First-principles data

| Compound | Space group | Case | Functional | Remark | Result |
|---|---|---|---|---|---|
| Hf3MnNi12 | No. 123 | - | r²SCAN with spin–orbit coupling | - | m_orb(Mn) for M ∥ c 0.017 μB; manganese orbital moment m_orb for S ∥ a 0.017 μB |
| TlLuTe2 | No. 166 | V_Te center | HSE | further charges may be stable | (2+/1+) level relative to the valence band maximum 0.13 eV; (2+/1+) level's depth below the conduction band minimum 0.83 eV; (1+/0) level relative to the valence band maximum 0.34 eV; (1+/0) level's depth below the conduction band minimum 0.62 eV |
| FeSe2 (101)/BaZnOS (010) stack | - | - | r²SCAN+rVV10 with HSE06 band edges | - | VBO (FeSe2 relative to BaZnOS) 1.08 eV; CBO (FeSe2 relative to BaZnOS) -0.75 eV |
| Ti3SnO8 | No. 71 | neutral V_Sn center, in the tin-rich limit | r²SCAN | - | formation energy E_f 8.82 eV |
| HfCrAl5 | P4/mmm | - | r²SCAN with spin–orbit coupling | - | magnetic anisotropy constant K -0.21 MJ/m³; E_MAE -0.15 meV per magnetic atom |
| Ag4AuGa3 | No. 139 | Mössbauer signal from 197Au nuclei | r²SCAN | - | nuclear quadrupole splitting of Au -0.78 mm/s; principal component of the electric field gradient at the gold site -7.37 ×10²¹ V/m²; η of the EFG at Au 0.00 |
| BaRhIrSi2 | No. 119 | - | r²SCAN | - | principal component of the electric field gradient at the rhodium site 1.27 ×10²¹ V/m² |
| La6ReCl10 | No. 1 | - | r²SCAN+rVV10 | - | energy above the ground-state hull 19 meV/atom; atomization energy per atom 4.99 eV/atom; volumetric mass density 4.56 g cm⁻³; ΔEf with SOC -2.246 eV/atom |
| La2CoAuN | P4/mmm | - | r²SCAN with spin–orbit coupling | - | magnetic anisotropy constant K 0.35 MJ/m³; E_MAE 0.22 meV per magnetic atom |
| KNiCoF6 | No. 5 | - | r²SCAN+U | - | first-neighbor distance r(Co–F) 1.92 Å; first-neighbor distance r(Ni–F) 1.99 Å; first-neighbor distance r(K–F) 2.64 Å |
| calcium thiogallate | No. 66 | electron carriers | HSE06 with spin–orbit coupling | - | S at carrier concentration 1e+21 cm⁻³ and T = 300 K -34 μV/K |
| hafnium titanate | No. 1 | neutral V_Hf center, 1a site (0, 0, 0), Hf-rich conditions | r²SCAN | - | formation energy E_f 14.74 eV |